Computed values

Compound & Symmetry & Theory & Permittivity at 633 nm (ε1) & Permittivity at 633 nm (ε2) \\
\hline
ScZnAl2 & No. 40 & DFT (r2SCAN) & -2.1 & 27 \\
La2GaP & No. 63 & r²SCAN+rVV10 & 8.4 & 10 \\